{"compound": "Co4Fe4PdPt3Ni4", "space_group": "C2/m", "method": "DFT-PBEsol", "density of electronic states g(E) within roughly 0.4 eV on either side of the Fermi level [states/eV per atom]": 0.943, "spin polarization near EF [%]": -57.35, "maximum local spin moment [μ_B]": 2.807, "CoFePdNi–CoFePtNi mixing energy (P2/m endmembers as reference) [meV per atom]": -0.604}
{"compound": "HfOsP", "space_group": "P31m, no. 157", "system": "V_Os (q = 0), calculated in a cell of 27 atoms", "method": "DFT (r2SCAN)", "density of electronic states g(E) within roughly 0.4 eV on either side of the Fermi level [states/eV per atom]": 0.381}
{"compound": "HfNi₂ZnAl₄", "space_group": "I4/mmm, no. 139", "system": "Ta_Hf, on 1 of 4 sublattice sites", "method": "r²SCAN+SOC", "density of electronic states g(E) within roughly 0.4 eV on either side of the Fermi level [states/eV per atom]": 0.347}
{"compound": "AuSn₃Sb", "space_group": "P1, no. 1", "system": "Oᵢ (q = 0), calculated in a cell of 30 atoms", "method": "DFT-PBEsol", "density of electronic states g(E) within roughly 0.4 eV on either side of the Fermi level [states/eV per atom]": 0.433}
{"compound": "Fe₂C", "space_group": "Pbcm, no. 57", "method": "GAM", "density of electronic states g(E) within roughly 0.4 eV on either side of the Fermi level [states/eV per atom]": 0.636, "spin polarization near EF [%]": -47.83, "maximum local spin moment [μ_B]": 2.550}
{"compound": "BaPd₆Sb₄", "space_group": "P6̄m2, no. 187", "system": "As_Sb (9-fold site), on 1 of 12 sublattice sites", "method": "DFT (r2SCAN)", "density of electronic states g(E) within roughly 0.4 eV on either side of the Fermi level [states/eV per atom]": 0.469}
{"compound": "VNbO4", "space_group": "Cm", "system": "neutral V-on-Nb antisite (site 2 of 2), 36-atom cell", "method": "DFT-PBEsol", "density of electronic states g(E) within roughly 0.4 eV on either side of the Fermi level [states/eV per atom]": 0.359, "spin polarization near EF [%]": 77.27, "net spin magnetisation per cell [μ_B]": 11.92, "maximum local spin moment [μ_B]": 1.341}
{"compound": "Ca₂Cu₄AlGe₃", "space_group": "C222, no. 21", "method": "AM05", "density of electronic states g(E) within roughly 0.4 eV on either side of the Fermi level [states/eV per atom]": 0.385}
{"compound": "NaIn3", "space_group": "Pm-3m", "system": "neutral O interstitial, 32-atom cell", "method": "DFT (r2SCAN)", "density of electronic states g(E) within roughly 0.4 eV on either side of the Fermi level [states/eV per atom]": 0.370}
{"compound": "Y₅AgZn₂", "space_group": "Fmmm, no. 69", "system": "Zn_Ag (q = 0), calculated in a cell of 32 atoms", "method": "DFT-PBEsol", "density of electronic states g(E) within roughly 0.4 eV on either side of the Fermi level [states/eV per atom]": 1.144}
{"compound": "CrPdAs", "space_group": "P6̄2m, no. 189", "system": "P_As (next to 6 Cr and 3 Pd), 11.1% P substitution", "method": "hybrid DFT (HSE06)", "density of electronic states g(E) within roughly 0.4 eV on either side of the Fermi level [states/eV per atom]": 0.176, "spin polarization near EF [%]": 11.54, "net spin magnetisation per cell [μ_B]": 29.04, "maximum local spin moment [μ_B]": 3.431}
{"compound": "BaAu₂GaAl", "space_group": "I4̄m2, no. 119", "method": "r²SCAN+SOC", "density of electronic states g(E) within roughly 0.4 eV on either side of the Fermi level [states/eV per atom]": 0.489}
{"compound": "ScAg₂In₄", "space_group": "P4/mmm, no. 123", "system": "Zn_In, on 1 of 16 sublattice sites", "method": "DFT (r2SCAN)", "density of electronic states g(E) within roughly 0.4 eV on either side of the Fermi level [states/eV per atom]": 0.356}
{"compound": "Hf2TaNbO8", "space_group": "Cmm2", "system": "neutral O vacancy (site 4 of 4), 24-atom cell", "method": "HSE12", "remark": "doubtful: the average over energy may be far from the value at the Fermi level itself, and can even change the other way", "density of electronic states g(E) within roughly 0.4 eV on either side of the Fermi level [states/eV per atom]": 0.102}
{"compound": "Nb₂WAlC₂", "space_group": "P3m1, no. 156", "system": "Mo_W (3-fold site), on 1 of 8 sublattice sites", "method": "DFT-PBEsol", "remark": "doubtful: the cell may not be fully relaxed", "density of electronic states g(E) within roughly 0.4 eV on either side of the Fermi level [states/eV per atom]": 0.413}
{"compound": "NbW₃Mo₆", "space_group": "P2₁/m, no. 11", "method": "hybrid DFT (HSE06)", "density of electronic states g(E) within roughly 0.4 eV on either side of the Fermi level [states/eV per atom]": 0.380}
{"compound": "Ta₄AlC₃", "space_group": "P6₃/mmc, no. 194", "system": "O_C (site 2 of 2), 4.17% O substitution", "method": "DFT (r2SCAN)", "density of electronic states g(E) within roughly 0.4 eV on either side of the Fermi level [states/eV per atom]": 0.319}
{"compound": "PdSe₂", "space_group": "Pa3̄, no. 205", "system": "Ge_Pd, on 1 of 8 sublattice sites", "method": "DFT (r2SCAN)", "density of electronic states g(E) within roughly 0.4 eV on either side of the Fermi level [states/eV per atom]": 0.554}
{"compound": "Nb3Te4", "space_group": "P63/m", "system": "In substituting for Nb, 1 in 18", "method": "DFT-PBEsol", "remark": "doubtful: this method may have relaxed the cell to another structure than the given one", "density of electronic states g(E) within roughly 0.4 eV on either side of the Fermi level [states/eV per atom]": 0.466}
{"compound": "Nb₃MoCo₈", "space_group": "Cm, no. 8", "method": "SOGGA", "density of electronic states g(E) within roughly 0.4 eV on either side of the Fermi level [states/eV per atom]": 1.514}
{"compound": "Hf₅Zn", "space_group": "P4/mmm, no. 123", "system": "Hfᵢ (q = 0), calculated in a cell of 24 atoms", "method": "DFT-PBEsol", "density of electronic states g(E) within roughly 0.4 eV on either side of the Fermi level [states/eV per atom]": 1.077}
{"compound": "Mg₃Ga₁₃", "space_group": "Amm2, no. 38", "system": "Zn_Ga (site 3 of 7), on 1 of 26 sublattice sites", "method": "WC", "density of electronic states g(E) within roughly 0.4 eV on either side of the Fermi level [states/eV per atom]": 0.361}
{"compound": "UCo₂Ge₂", "space_group": "I4/mmm, no. 139", "system": "Cu_Co, on 1 of 10 sublattice sites", "method": "DFT (LDA)", "density of electronic states g(E) within roughly 0.4 eV on either side of the Fermi level [states/eV per atom]": 1.825, "spin polarization near EF [%]": 49.61, "net spin magnetisation per cell [μ_B]": 12.15, "maximum local spin moment [μ_B]": 1.478}
{"compound": "L11 PtCu", "space_group": "R-3m", "system": "Li substituting for Pt, 1 in 16", "method": "DFT (LDA)", "density of electronic states g(E) within roughly 0.4 eV on either side of the Fermi level [states/eV per atom]": 0.500}